Computed values

GeS2 glass, reaction S-S + NH3 → S-NH2 + H-S of one molecule with one S-S bond, at one 2.06 Å bond picked as typical, with the attacked S bonded to 1 S and 1 Ge, and the leaving S to 1 S and 1 Ge at an angle of 94° to the bond, at the transition state
functional: r2SCAN+rVV10
remark: a learned potential made the glass; the highest of 2 saddles
net atomic charge on the attacked S (Bader): 0.04 e
net atomic charge of the leaving S from Bader analysis: -0.77 e
Bader charge of the molecule-derived N: -1.17 e
atoms-in-molecules (AIM) net charge of the transferred hydrogen: 0.50 e